Calculated properties

thermal ALD of W on W(110) from W((CH3)3CN)2(N(CH3)2)2, then H2O2, doses: 10 Pa for 2 s then 100 Pa for 10 s, with 5 s purges | a mean-field microkinetic model on r2SCAN+rVV10//rev-vdW-DF2 (worse than guessing on published processes) (remark: this model missed its lab check; the model has no sink for the precursor's carbon, so any that stays limits growth; saturation is unsure, as dense layers rebuild the surface; no growth of W, with solid W17O47 favoured; that may be false, as this functional puts deposition too far uphill) | net W atom uptake per ALD cycle at 100 °C: 0.00 atoms/nm² | net W atom uptake per ALD cycle at 200 °C: 0.00 atoms/nm² | net W atom uptake per ALD cycle at 300 °C: 0.00 atoms/nm² | net W atom uptake per ALD cycle at 400 °C: 0.00 atoms/nm²